Computed values

According to r2SCAN+rVV10, NbCuRb₂Te₄ (space group #5) has a modulus of elasticity in shear of 7 GPa and a Young's modulus of 19 GPa.
According to DFT (r2SCAN), Ta₂Sm₂O₇Cl₂ (space group #12) has a modulus of elasticity in shear of 64 GPa and a Young's modulus of 167 GPa.
According to DFT (r2SCAN), Os₂LaLi₂O₇ (space group #36) has a modulus of elasticity in shear of 64 GPa and a Young's modulus of 166 GPa.
According to DFT (r2SCAN), Bi₈Co₇Zr₈ (space group #216) has a modulus of elasticity in shear of 64 GPa and a Young's modulus of 162 GPa.
According to r2SCAN+rVV10, Ge2SiSe4Br4 (space group P2221) has a modulus of elasticity in shear of 6 GPa and a Young's modulus of 14 GPa.
According to r2SCAN+rVV10, MgRaF₄ (space group #63) has a modulus of elasticity in shear of 37 GPa and a Young's modulus of 93 GPa.
At the DFT (r2SCAN) level, LaGe₃ (space group #63) shows a modulus of elasticity in shear of 45 GPa and a Young's modulus of 111 GPa.
At the DFT (r2SCAN) level, Au₂LuCsSb₂ (space group #194) shows a modulus of elasticity in shear of 18 GPa and a Young's modulus of 47 GPa.
According to DFT (r2SCAN), TiBeN₂ (space group #62) has a modulus of elasticity in shear of 114 GPa and a Young's modulus of 288 GPa.
At the DFT (r2SCAN) level, NaTh₂As₃O₁₂ (space group #9) shows a modulus of elasticity in shear of 42 GPa and a Young's modulus of 105 GPa.
According to DFT (LDA), PtSr₄BO₃N (space group #129) has a modulus of elasticity in shear of 66 GPa and a Young's modulus of 166 GPa.
At the DFT (r2SCAN) level, WZnYO₅ (space group #55) shows a modulus of elasticity in shear of 49 GPa and a Young's modulus of 132 GPa.
According to r2SCAN+rVV10, CsRb2VSe3S (space group Cmc21) has a modulus of elasticity in shear of 8 GPa and a Young's modulus of 20 GPa.
Experimentally, W (Im-3m) has a shear modulus of 152 GPa (single crystal, same in all directions) and a Young's modulus of 407 GPa (bcc, 298 K). At the DFT (r2SCAN) level, bcc W shows a modulus of elasticity in shear of 162 GPa and a Young's modulus of 416 GPa.
At the DFT (r2SCAN) level, AlFe₄Si₃ (space group #229) shows a modulus of elasticity in shear of 165 GPa and a Young's modulus of 407 GPa.
According to DFT (r2SCAN), LuZn(PO4)(SO4) (space group I-4m2) has a modulus of elasticity in shear of 54 GPa and a Young's modulus of 142 GPa.
At the r2SCAN+U level, W₁₂In₁₁MnO₄₈ (space group #65) shows a modulus of elasticity in shear of 88 GPa and a Young's modulus of 231 GPa.
At the DFT (r2SCAN) level, Hf₃Zn₈Mg₂₄Li₄O₄₀ (space group #1) shows a modulus of elasticity in shear of 103 GPa and a Young's modulus of 253 GPa.
At the DFT (r2SCAN) level, ScMgIr2 (space group Fm-3m) shows a modulus of elasticity in shear of 81 GPa and a Young's modulus of 210 GPa.
At the DFT (r2SCAN) level, Ba₂₇O₂₈ (space group #139) shows a modulus of elasticity in shear of 37 GPa and a Young's modulus of 95 GPa.
According to DFT (r2SCAN), Ir₈Hf₂CsSb₂ (space group #123) has a modulus of elasticity in shear of 62 GPa and a Young's modulus of 151 GPa.
According to DFT (r2SCAN), GaCo₂O₆ (space group #136) has a modulus of elasticity in shear of 81 GPa and a Young's modulus of 219 GPa.
According to r2SCAN+rVV10, SnRuBa (space group #129) has a modulus of elasticity in shear of 22 GPa and a Young's modulus of 56 GPa.
Experimentally, CaO (Fm-3m) has a shear modulus of 80.59 GPa (B1) and a Young's modulus of 181 GPa (polycrystal, 273 K). At the DFT (r2SCAN) level, rocksalt CaO shows a modulus of elasticity in shear of 82 GPa and a Young's modulus of 200 GPa.
According to DFT (r2SCAN), Th₄N₅H (space group #10) has a modulus of elasticity in shear of 52 GPa and a Young's modulus of 136 GPa.
According to DFT (r2SCAN), Cs3SnF5 (space group Ibam) has a modulus of elasticity in shear of 8 GPa and a Young's modulus of 19 GPa.
At the r2SCAN+rVV10 level, Al₂Mg₂S₅ (space group #164) shows a modulus of elasticity in shear of 27 GPa and a Young's modulus of 67 GPa.
According to DFT (r2SCAN), Mo₃VSn₃SbO₁₆ (space group #11) has a modulus of elasticity in shear of 16 GPa and a Young's modulus of 37 GPa.
According to DFT (r2SCAN), MnY₄S₇ (space group #8) has a modulus of elasticity in shear of 37 GPa and a Young's modulus of 96 GPa.
According to r2SCAN+rVV10, NiHgF₆ (space group #148) has a modulus of elasticity in shear of 16 GPa and a Young's modulus of 43 GPa.
According to DFT (r2SCAN), CuF₃ (space group #227) has a modulus of elasticity in shear of 41 GPa and a Young's modulus of 100 GPa.
According to DFT (r2SCAN), Zr₃Sr₂N₅ (space group #11) has a modulus of elasticity in shear of 116 GPa and a Young's modulus of 277 GPa.